Simulation summary

Calculations on Sc2SiAl [Pmma] with PBEsol yield a D(E) averaged from about 0.2 eV below to about 0.2 eV above EF of 0.772 states/eV per atom, a VRH shear modulus G of 49.44 GPa, a Hill Young's modulus EH of 124.8 GPa, a Hill-averaged Poisson ratio of 0.262, a longitudinal acoustic velocity (polycrystalline average) of 6.745 km/s and a vt (polycrystal) of 3.829 km/s.

Calculations on ZrAuCd2 [P4/mmm] with OFR2 yield a D(E) averaged from about 0.2 eV below to about 0.2 eV above EF of 0.800 states/eV per atom and a mean Fermi speed of 4.449 10⁵ m/s.

With HSE06, we obtain for Cu₂Ga₂ScY [P3̄m1] (external pressure of 9 GPa) a D(E) averaged from about 0.2 eV below to about 0.2 eV above EF of 0.313 states/eV per atom.

With HSE06, we obtain for CrNi₅ [Cmmm] a D(E) averaged from about 0.2 eV below to about 0.2 eV above EF of 0.319 states/eV per atom, a spin polarization near the Fermi level of -37.39 % and a largest on-site spin moment of 3.309 Bohr magnetons.

With PBEsol, we obtain for Ag8Al [I4/mmm] (+1.5% biaxial strain in the (110) plane) a D(E) averaged from about 0.2 eV below to about 0.2 eV above EF of 0.284 states/eV per atom, an energy relative to the unstrained structure of 2.465 meV per atom and a mean biaxial stress (tension positive) of 1.544 GPa.

Calculations on Zn3Ga [R-3m] with LDA yield a D(E) averaged from about 0.2 eV below to about 0.2 eV above EF of 0.279 states/eV per atom and a mean Fermi speed of 11.54 10⁵ m/s.

Calculations on CHf₄N₃ [Pmmm] with WC yield a D(E) averaged from about 0.2 eV below to about 0.2 eV above EF of 0.289 states/eV per atom.

With PBEsol, we obtain for Ag₅Cu₂ [C2/m] (fixed Pt₂Ag₅ cell) a D(E) averaged from about 0.2 eV below to about 0.2 eV above EF of 0.283 states/eV per atom.